Computed values

Calculations on the (0001) ReW₄ surface [#166] (9.1 Å thick) with GGA-PBE yield an electron work function of 4.05 eV.

With GGA-PBEsol, we obtain for the (010) W₃Ge₂Si₄ surface [#42] (13.8 Å thick) an electron work function of 4.41 eV.

Calculations on the (100) CoIrYSi₂ surface [#119] (7.9 Å thick) with GGA-PBE yield an electron work function of 4.30 eV.

Calculations on a (100) thin film of Sr₄As₂O (roughly 7 angstroms thick, using the ordered phase's crystallographic axes, outermost strontium atoms replaced by lead) with GGA-PBE yield an electron work function of 3.31 eV.

Calculations on a (0001) thin film of tantalum disilicide (about 9 Å thick, with aluminum in place of the outermost silicon) with GGA-PBEsol yield an electron work function of 4.23 eV.

Calculations on a (001) thin film of SnNiAu (about 12 Å thick, with indium in place of the outermost tin) with AM05 yield an electron work function of 3.94 eV.

With r²SCAN+D3(BJ), we obtain for the (110) GaAuLi₂ surface [#216] (6.5 Å thick) an electron work function of 3.75 eV.

Calculations on the (0001) surface of delta-Pd2Al3 [P-3m1] (20.9 Å film) with GGA-PBEsol yield an electron work function of 4.28 eV.

With GGA-PBE, we obtain for the (010) NiPtSi₂ surface [#26] (17.6 Å thick) an electron work function of 4.70 eV.

Calculations on a (0001) thin film of tantalum digermanide (about 11 Å thick, with aluminum in place of the outermost germanium) with GGA-PBE yield an electron work function of 4.11 eV.

With GGA-PBEsol, we obtain for a (001) film of RhCo2 (about 12 Å thick ({110} on the underlying cubic axes)) an electron work function of 4.53 eV.

Calculations on the (001) MoW₂Si₆ surface [#21] (19.8 Å thick) with GGA-PBEsol yield an electron work function of 4.29 eV.

Calculations on the (11-20) surface of WC-type NbN [P-6m2] (5.9 Å film) with revPBE yield an electron work function of 3.46 eV. In the lab, NbN (phase not stated) shows a work function of 3.92 eV.

Calculations on an atomically thin sheet of PtTaS₃Te with GGA-PBEsol (remark: doubtful) yield an electron work function of 5.09 eV.

With GGA-PBE, we obtain for the (101) surface of PtCuAl4 [P4/mmm] (10.1 Å film) an electron work function of 4.00 eV.

With PW91, we obtain for the (010) ZrHfSi₂ surface [#11] (5.7 Å thick) an electron work function of 3.55 eV.